second transition state in the aqueous oxidation of the Ge-Ge bond of GeH2(OH)-GeH3 (a cluster model of germanium) by ClO⁻, 3 further explicit waters, etchant at 1 mol/L, multistep oxidation; at this point: Ge-O forms, Ge-Ge breaks and O-Cl breaks by B3LYP-D4/C-PCM -> Ge-Ge distance (bond to the leaving group) 2.578 Å, magnitude of the imaginary frequency 414 cm-1
first transition state in the aqueous cleavage of the Ge-Ge bond of Ge(GeH3)(OH)F-GeH3 (a cluster model of germanium) by HF2⁻, 3 further explicit waters, etchant at 1 mol/L, associative path; at this point: Ge-F forms and 2 H transfers by B3LYP-D4/C-PCM (remark: the vibrations don't confirm a saddle) -> Ge-Ge distance (bond to the leaving group) 2.445 Å, magnitude of the imaginary frequency 13 cm-1, Ge-F distance (forming bond) 2.752 Å, angle between the forming bond and the bond to the leaving group 75 degrees
second intermediate in the aqueous cleavage of the Ge-Ge bond of Ge(GeH3)2(OH)-GeH3 (a cluster model of germanium) by NH2O⁻, 3 further explicit waters, etchant at 1 mol/L, associative path; at this point: with the bond broken and a new group on the center by B3LYP-D4/C-PCM -> Ge-Ge distance (bond to the leaving group) 4.251 Å